Computed values

tetragonal Sc₃Al (I4/mmm)
functional: HSE06
volume: 22.1 Å³/atom

tetragonal MgTi₂Sn (P4/mmm)
functional: r2SCAN
elastic constant C13: 74.18 GPa
elastic constant C33: 145.8 GPa
elastic constant C44: 88.51 GPa
Poisson's ratio (Hill average): 0.250
longitudinal speed of sound in a polycrystal: 5.734 km/s
transverse speed of sound in a polycrystal: 3.310 km/s

tetragonal Li₂HgBr₄ (I4̄2m), at 1 gigapascals
functional: HSE06
calculated band gap: 3.36 eV

Hf2RuRh (Fm-3m), on the lattice of Ti2RuRh
functional: r2SCAN
mean distance to the nearest neighbour: 2.663 Å
mean distance from the Hf site to its 8 nearest neighbours: 2.663 Å

CdSn2Se2Te (P3m1)
functional: PET-OMAD-S (machine-learned potential)
lowest optical phonon at the zone centre (negative if imaginary): 53.92 cm⁻¹

monoclinic MgZn₃Se₂STe (Cm)
functional: HSE06
volume: 24.5 Å³/atom

monoclinic SbGa₃NAs₃ (Pm)
functional: r2SCAN
calculated band gap: 0.00 eV

RbVF3 (Pm-3m)
functional: MS-PBEl
largest spin moment on one atom: 2.700 μB

monoclinic HfSnSe₄ (Cm)
functional: r2SCAN+D3(BJ)
volume: 26.0 Å³/atom

tetragonal Rb₂AuH₅ (I4mm), biaxially strained by +3.6% in the (001) plane
functional: PET-MAD-S 1.6+D3(BJ) (machine-learned potential)
energy relative to the unstrained cell: 3.773 meV/atom
mean in-plane stress, positive in tension: 0.928 GPa

Ag2ZnSiS4 (I-4)
functional: PET-OMat-S (machine-learned potential)
remark: without LO-TO splitting
top optical phonon: 470 cm-1

Ir3Sn2Pb (R32)
functional: r2SCAN+SOC
calculated band gap: 0.00 eV

rhombohedral HgSnF₆ (R3̄)
functional: r2SCAN
lowest optical phonon at the zone centre (negative if imaginary): 86.10 cm⁻¹

orthorhombic SnGe₄Si (Imm2)
functional: PBEsol
lowest optical phonon at the zone centre (negative if imaginary): 56.75 cm⁻¹

Ga4P3As (Pmm2)
functional: PET-OMat-S (machine-learned potential)
volume: 21.6 Å³/atom

tetragonal CuGa₃P₂Se₂ (P4̄m2)
functional: WC
volume: 21.3 Å³/atom

monoclinic Rb₂KTlCl₄ (P2/m)
functional: PBEsol
elastic Debye temperature: 162.9 K

trigonal Cd₅S₄Te (P3m1)
functional: r2SCAN
density: 4.995 g/cm³
lattice constant a: 4.256 Å
mean distance from the Cd site to its 4 nearest neighbours: 2.609 Å

In4GaAl3As8 (P-4m2), on the lattice of In4GaAl3Sb8
functional: HSE06
calculated band gap: 0.00 eV

MgHgSi2As4 (I-4), on the lattice of MgHgSi2P4
functional: LDA
calculated band gap: 1.20 eV

CuScS2 (I-42d), +2.25% shear strain between [001] and [110]
functional: PBEsol
energy relative to the unstrained cell: 0.491 meV/atom
shear stress: 0.346 GPa

triclinic Cu₂AlGaSTe₃ (P1)
functional: LDA
hole mass (harmonic mean over directions): 0.218 m_e

trigonal CaMg₂P₂O₈ (P3̄)
functional: r2SCAN
static permittivity: 6.8

tetragonal HfRu₂B₂ (I4/mmm)
functional: PBEsol
volume: 11.8 Å³/atom

Li2GaRhO4 (P2/m), on the lattice of Li2InRhO4
functional: HSE06
calculated smallest direct gap: 3.367 eV

LuNbGe4 (Amm2)
functional: HSE06
calculated band gap: 0.00 eV

BiSbO4 (I41/a)
functional: PBEsol
mean electron mass: 0.74 m_e

AuPd2In (P4/mmm)
functional: r2SCAN
elastic constant C13: 132.9 GPa
elastic constant C33: 205.8 GPa
elastic constant C44: 77.60 GPa
Poisson's ratio (Hill average): 0.335
longitudinal speed of sound in a polycrystal: 4.224 km/s
transverse speed of sound in a polycrystal: 2.105 km/s

monoclinic SrCa₄CdSe₆ (C2/m), biaxially strained by -3.6% in the (010) plane
functional: r2SCAN
calculated band gap: 2.38 eV

SrCaZrPbO6 (R3), -0.8% uniaxial strain along [1-100]
functional: r2SCAN
lattice constant a: 5.781 Å
lattice constant c: 14.44 Å
density: 6.190 g/cm³
mean distance to the nearest neighbour: 2.160 Å
shortest distance from Ca to its first shell of neighbours: 2.373 Å
longest distance from Ca to its first shell of neighbours: 2.470 Å

rhombohedral WCl₃ (tungsten(III) chloride) (R3̄c)
functional: LDA+U+SOC
remark: doubtful: a missing or small moment may come from starting with too little spin, or none
density of states within about 0.2 eV of the Fermi level: 0.743 states/eV per atom

cubic Lu₂PtPd (Fm3̄m)
functional: HSE06
remark: doubtful: it includes the strain energy of another functional's geometry
energy of formation: -1.24 eV/atom